First-principles data

formula, symmetry, system, functional, density of states within about 0.4 eV of the Fermi energy [states/eV per atom]
MgLaPd₂Ga, I4̄m2, "substitutional lead impurity at the gallium site, 1 in 5", r2SCAN+rVV10, 0.565